{"formula": "H-Si(111) with one Si-H bond on each topmost Si atom", "case": "recoil ejection of SiH from the surface, kick 25° from the outward normal at a random open azimuth to the group SiH as a whole, which has 3 Si-Si bonds to the surface and whose Si lies 1.50 Å below the highest atom, 1.15 nm² cell at 0 K, one trajectory after a recoil of 10.03 eV", "xc": "r2SCAN molecular dynamics", "m(SiH) within the atomic spheres at t = 93.36 fs [Bohr magnetons]": 0.25, "m(SiH) within the atomic spheres at t = 119.26 fs [Bohr magnetons]": 0.26, "m(SiH) within the atomic spheres at t = 149.94 fs [Bohr magnetons]": 0.28}